r2SCAN meta-GGA predicts that Nb12AlSi5C6 [No. 189] has a formation energy of -0.63 eV/atom.
DFT-LDA predicts that Sr2FePbO6 [No. 87] (remark: not the ground state; doubtful: it includes the strain energy of another functional's geometry) has a formation energy of -2.18 eV/atom.
SCAN predicts that PtNiAl2 [No. 119] (remark: doubtful: it includes the strain energy of another functional's geometry) has a formation energy of -0.96 eV/atom.
r²SCAN+D3(BJ) gives C2H12In2N2 [No. 14] a formation energy of -0.02 eV/atom.
DFT-LDA predicts that VCo5Al2 [R-3m] (remark: doubtful: it includes the strain energy of another functional's geometry) has a formation energy of -0.28 eV/atom.
DFT (PBEsol) gives Sr6SbP5 [P31m] a formation energy of -1.02 eV/atom.
r²SCAN+D3(BJ) predicts that C8H4N2O2 [No. 14] has a formation energy of -0.16 eV/atom.
DFT-LDA gives VGe [P213] a formation energy of -0.34 eV/atom.
PET-MAD-S 1.6 (machine-learned potential) predicts that MgAsF5 [No. 71] has a formation energy of -2.70 eV/atom.
OFR2 gives PtAgCuAl5 [No. 156] a formation energy of -0.31 eV/atom.
r2SCAN meta-GGA gives Eu2SnSeTe2 [No. 71] (remark: doubtful: it includes the strain energy of another functional's geometry) a formation energy of -1.45 eV/atom.
DFT-LDA predicts that BaAg2Si [No. 194] (remark: doubtful: it includes the strain energy of another functional's geometry) has a formation energy of -0.20 eV/atom.
MACE-MPA-0 (machine-learned potential) gives EuSrTi2O6 [No. 121] a formation energy of -3.30 eV/atom.
PET-OMat-S (machine-learned potential) predicts that CoAgCu2Al6 [No. 156] has a formation energy of -0.24 eV/atom.
DFT (PBEsol) gives Fe3Zn [No. 139] a formation energy of 0.05 eV/atom.
HSE06 hybrid DFT predicts that La2OsIrSi4 [Amm2] (remark: doubtful: it includes the strain energy of another functional's geometry) has a formation energy of -0.96 eV/atom.
HSE06 hybrid DFT predicts that Ca2TiO4 [No. 91] has a formation energy of -3.20 eV/atom.
DFT-LDA predicts that Cu2CdGeTe4 [No. 121] has a formation energy of -0.13 eV/atom.
r2SCAN meta-GGA predicts that Ni2Ag3 [No. 139] has a formation energy of 0.15 eV/atom.
PET-OMAD-S (machine-learned potential) predicts that Pd5AuSn3 [No. 193] has a formation energy of -0.49 eV/atom.
rVV10 predicts that SnTaPt2Se8 [P2/m] has a formation energy of -0.38 eV/atom.
SevenNet-l3i5 (machine-learned potential) predicts that Ti2Co7 [Fmmm] has a formation energy of -0.23 eV/atom.
PET-OMat-S (machine-learned potential) predicts that tricopper antimonide [No. 221] has a formation energy of 0.08 eV/atom. As measured, Cu3Sb (phase not stated) has a formation enthalpy of -2.5 kcal/mol (298 K).
DFT (PBEsol) gives Ta2MoCo8Ni [P3m1] a formation energy of -0.12 eV/atom.
DFT-LDA gives Mg7CdSi4 [No. 215] (remark: doubtful: it includes the strain energy of another functional's geometry) a formation energy of -0.11 eV/atom.
mBEEF predicts that Hf6MnAs2 [No. 189] (remark: doubtful: it includes the strain energy of another functional's geometry) has a formation energy of -0.58 eV/atom.
DFT-LDA predicts that SrZn2Sn2 [P21/m] (remark: doubtful: it includes the strain energy of another functional's geometry) has a formation energy of -0.38 eV/atom.
SevenNet-0 (machine-learned potential) gives Y4Si2SeS [No. 160] a formation energy of -1.26 eV/atom.
SevenNet-l3i5 (machine-learned potential) predicts that ZrPt5Ag2 [No. 139] has a formation energy of -0.52 eV/atom.
r2SCAN meta-GGA gives MgHg3Se3Te [No. 38] a formation energy of -0.50 eV/atom.
DFT (PBEsol) gives CuAl6Sb2 [No. 189] a formation energy of 0.08 eV/atom.
DFT (PBEsol) predicts that LiNiGa6 [P4/mmm] has a formation energy of -0.21 eV/atom.